{"compound": "Ti₃VTe₈", "space_group": "R-3m", "system": "nanosheet, 1-layer", "method": "HSE06+D3(BJ)", "calculated band gap [eV]": 0.00}
{"compound": "RhPt", "space_group": "R-3m", "system": "(10-11) surface, 7.0 Å film", "method": "r2SCAN", "calculated band gap [eV]": 0.00}
{"compound": "SrZrPd2", "space_group": "P4/mmm", "system": "(110) surface, 4.8 Å film", "method": "HSE06", "calculated band gap [eV]": 0.00}
{"compound": "Hf₄SSe₇", "space_group": "Pm", "system": "point defect Nb_{Hf} (site 3 of 4), 1 of 8 replaced", "method": "LDA", "remark": "doubtful", "cell spin magnetic moment [μ_B]": 0.968, "maximum atom-resolved spin moment [μ_B]": 0.469}
{"compound": "Sc₂Al₃Ge₂(100) surface", "space_group": "C2/m", "system": "thickness t = 4.8 Å", "method": "HISS", "work function [eV]": 4.12}
{"compound": "monoclinic AlNbO₄", "space_group": "C2/m", "system": "point defect Fe_{Al}, Fe doping level: 12.5%", "method": "r2SCAN", "cell spin magnetic moment [μ_B]": 5, "maximum atom-resolved spin moment [μ_B]": 3.994}
{"compound": "Ba₆GaSb₂", "space_group": "P-62m", "method": "LDA", "remark": "doubtful: it includes the strain energy of another functional's geometry", "E_form [eV atom⁻¹]": -0.76}
{"compound": "ScAsS", "space_group": "P4/nmm", "system": "(100) surface, 10.9 Å film", "method": "LDA", "E_vac − E_VBM [eV]": 5.21}
{"compound": "Sc₅Ru₄Rh", "space_group": "P4/mmm", "system": "point defect Zr_{Sc} (site 2 of 3), 1 of 20 replaced", "method": "r2SCAN+SOC", "DOS near E_F (about ±0.4 eV) [states/eV per atom]": 0.689}
{"compound": "Au8In", "space_group": "C2/m", "method": "r2SCAN-L", "DOS near E_F (about ±0.4 eV) [states/eV per atom]": 0.300}
{"compound": "Ti3Co2Cu", "space_group": "P-3m1", "system": "(10-10) surface, 10.9 Å film", "method": "PBEsol+DMFT", "largest lasting magnetic moment of any d shell in the paramagnetic regime [μ_B]": 0.455, "largest instantaneous d-shell magnetic moment [μ_B]": 1.714, "quasiparticle mass enhancement 1/Z": 1.401}
{"compound": "SrPtZn(11-20) surface", "space_group": "P-6m2", "system": "thickness t = 10.8 Å", "method": "HSE06", "calculated band gap [eV]": 0.00}